Calculated properties

Calculations on the band of the bend of OH bonded to Ga and Hf (the lower in wavenumber of 2 such; one mode per cell) at the reacting site after the step O-H* + GaEt3 → O-GaEt2* + C2H6 on hydroxylated m-HfO2(-111) with 2.3 terminal and 2.3 bridging OH groups per nm² (cell area 1.3 nm²) with DFT (PBEsol) (remark: such values missed their lab check in r2SCAN+rVV10; the product may have lower forms) yield a harmonic wavenumber of 593 cm-1.